## Pb2ZrTiO6 [Amm2]
PBE results
harmonic average of the effective mass of holes over crystal directions: 0.543 mₑ

## LaSi2TaO8 [I-4]
RPBE results
harmonic average of the effective mass of holes over crystal directions: 1.275 mₑ

## In2PBr [R3m]
LDA results
harmonic average of the effective mass of holes over crystal directions: 0.578 mₑ
shear modulus (VRH average): 9.99 GPa
polycrystalline Young's modulus (Hill): 26.57 GPa
C11: 57.07 GPa
C12: 24.15 GPa

## HfZr2SiO8 [P2/m], on the lattice of HfZr2TiO8
PBEsol results
remark: doubtful
harmonic average of the effective mass of holes over crystal directions: 0.838 mₑ

## ditantalum pentoxide [Cmmm]
LDA results
harmonic average of the effective mass of holes over crystal directions: 2.103 mₑ

## Sr2HfSnO6 [I4/m]
PBEsol results
remark: doubtful
harmonic average of the effective mass of holes over crystal directions: 1.971 mₑ

## matlockite-type SrFCl [P4/nmm]
PBE results
remark: doubtful
harmonic average of the effective mass of holes over crystal directions: 1.665 mₑ

## SnAl2GeO6 [R3], +2.4% biaxial strain in the (0001) plane
PBEsol results
remark: doubtful
harmonic average of the effective mass of holes over crystal directions: 1.624 mₑ